Compound  Case  Theory  Remark  Relative energy (vs. this slab's lowest-energy structure found) [meV per cation]
free-standing (010) slab of polar orthorhombic (Pca21) HfO$_{2}$ with 6 cation layers  polar axis along c, under +3% biaxial strain, clean surfaces  r2SCAN+rVV10  not checked against measurements; it may have no barrier to the lower form; only metastable  70